First-principles data

hybrid DFT (HSE06) run on Ni3PtCo2Mn2 (C2/m) (remark: not the ground state) finished: net spin moment = 0.01 μB/atom